We ran GGA-PBE on Cu3TaAs2I2 (Cmm2) and found that its effective mass of electrons is 1.42 m0.
We ran DFT-LDA on WSiC2 (P3m1) (ε = +1% along [11-20], all other strain components zero) and found that its density of electronic states g(E) within roughly 0.2 eV on either side of the Fermi level is 0.344 states/eV per atom.